Simulation summary

- Rb3TeSe (P-6, hexagonal): r2SCAN+rVV10 density of states effective mass for electrons 3.1 m_e, electron effective density of states (Nc) at 300 K 1.4e+20 cm^-3, energy difference between the first and second conduction bands 2.27 eV, hole effective mass 2.1 m_e, DOS effective mass m*_DOS (holes) 7.1 m_e, hole effective density of states (Nv) at 300 K 4.7e+20 cm^-3
- Sr2CuO2F2 (I4/mmm, tetragonal): r2SCAN density of states effective mass for electrons 2.3 m_e, electron effective density of states (Nc) at 300 K 9e+19 cm^-3, splitting between the lowest CB and the next like-spin CB 4.85 eV, hole effective mass 0.49 m_e, DOS effective mass m*_DOS (holes) 2.6 m_e, hole effective density of states (Nv) at 300 K 1.1e+20 cm^-3
- Cs2AgCdF6 (I4/mmm, tetragonal): r2SCAN density of states effective mass for electrons 6.8 m_e, electron effective density of states (Nc) at 300 K 4.5e+20 cm^-3, splitting between the lowest CB and the next like-spin CB 3.71 eV, hole effective mass 1.3 m_e, DOS effective mass m*_DOS (holes) 1.6 m_e, hole effective density of states (Nv) at 300 K 4.9e+19 cm^-3
- Rb4Bi2O5 (Cm, monoclinic): r2SCAN density of states effective mass for electrons 3.1 m_e, electron effective density of states (Nc) at 300 K 1.4e+20 cm^-3, energy difference between the first and second conduction bands 0.45 eV, hole effective mass 9.7 m_e, DOS effective mass m*_DOS (holes) 6.8 m_e, hole effective density of states (Nv) at 300 K 4.5e+20 cm^-3